Simulation summary

Compound; Space group; Case; Theory; CBM effective mass [m_0]
PbMn2Br6; C2/m; -; r²SCAN+D3(BJ); 1.70
silicon diselenide; P-4m2; sheet, 1 layer; rVV10; 0.25